[GGA-PBEsol] HfTaTe₄, 2D sheet, biaxial in-plane strain ε = +1%: density of electronic states g(E) within roughly 0.2 eV on either side of the Fermi level = 0.502 states/eV per atom